Compound, Space group, System, Theory, Result
Ru4Pt3, R-3m, (0001) surface, r²SCAN, work function 5.43 eV
AgCuZnSiS4(100) surface, Pna21, -, the study of adsorption in HSE06 (starting from r2SCAN's structures), CO adsorption energy (HSE06) -0.44 eV